First-principles data

[r2SCAN] P substituting for Al at the metastable form of the coincidence interface of RuAl(110) with O-terminated α-quartz SiO2(0001), A = 1.26 nm² per solute, coincidence lattice of 10:6 surface meshes, azimuthal rotation 0°, SiO2 strained by 1.1% and -1% (remark: not checked against measurements; an idealized interface, with no sites tried inside the SiO2; the partner has distorted; the clean interface may be only metastable; may not be fully relaxed; the host has moments that may be an artifact; the interface was relaxed in a higher electronic state; the conductor would break within itself first; the fracture surfaces are metastable; the bare oxygen-rich face may have a lower form): substitutional-solute segregation energy to the RuAl fracture surface from bulk RuAl (negative for favorable segregation) = -0.81 eV